Calculated properties

1. Ga5AlN6 [P31m], +4.5% biaxial strain in the (0001) plane: DFT-PBEsol atomic volume 12.0 Å3/atom
2. SnSeS, sheet, +0.75% biaxial strain in its plane: DFT (LDA) strain energy Es 1.530 meV atom⁻¹, mean in-plane 2D stress (positive = tensile) 0.714 N/m
3. ordered Ge0.2Si0.8C [I-4m2], +0.8% (001) biaxial strain: DFT-PBE (remark: doubtful) directional harmonic mean hole mass ⟨1/mh*⟩⁻¹ 0.471 m_e
4. CoGe2 [Cmce]: RPBE formation energy from the elements -0.11 eV per atom
5. Al2NP [R-3m]: DFT-PBEsol DOS near EF (about ±0.2 eV) 0.206 states/eV per atom, ⟨vF⟩ 8.206 10⁵ m/s
6. ZrTi2O6 [C2], +1.5% biaxial strain in the (100) plane, other dimensions held: DFT (LDA) (remark: doubtful) directional harmonic mean hole mass ⟨1/mh*⟩⁻¹ 1.713 m_e
7. Co3Cu5Ru2 [P-6m2], +1% (10-10) biaxial strain: PET-OMat-S (machine-learned potential) strain energy Es 2.239 meV atom⁻¹, average in-plane stress (σxx + σyy)/2 (tensile > 0) 2.913 GPa
8. LaPt2Rh2Sm [Imm2], -1.5% (001) biaxial strain: DFT-PBEsol DOS near EF (about ±0.2 eV) 2.076 states/eV per atom, DOS spin polarization near EF 75.32 %, maximum site-projected spin moment 5.395 μB, strain energy Es 5.762 meV atom⁻¹, average in-plane stress (σxx + σyy)/2 (tensile > 0) -3.388 GPa
9. AgCu2Sn [Pmm2]: MACE-MPA-0 (machine-learned potential) lowest Γ-point phonon frequency excluding acoustic modes (imaginary reported as negative) 50.54 cm⁻¹
10. Ba2IrO6Ta [P4/mmm]: DFT-PBEsol DOS near EF (about ±0.2 eV) 0.269 states/eV per atom
11. Ge2PbSi [P3m1], -0.8% (0001) biaxial strain: DFT-r2SCAN DOS near EF (about ±0.4 eV) 0.157 states/eV per atom
12. ordered WS0.5Se1.5 [P-6m2], -1% [11-20] uniaxial strain: PET-MAD-S 1.6+D3(BJ) (machine-learned potential) strain energy Es 1.243 meV atom⁻¹, tension-positive uniaxial stress -1.997 GPa
13. InN2Tl [Cm]: PET-OMAD-S (machine-learned potential) (remark: without LO-TO splitting) highest Γ-point phonon frequency 543 cm⁻¹
14. Cd3Se2Te [Cmc21], -3.6% [100] uniaxial strain: DFT-PBEsol unit-cell edge length a 12.71 Å, b-axis lattice constant 7.733 Å, c lattice constant 7.240 Å, mass density 5.812 g/cm3, average distance from each atom to its closest neighbor 2.651 Å, smallest first-neighbour distance of tellurium 2.787 Å
15. Sr3SnTi2O9 [Cmmm]: DFT-PBEsol atomic volume 12.3 Å3/atom
16. FeMnNi6 [P4/mmm]: SevenNet-0 (machine-learned potential) bulk modulus B 171 GPa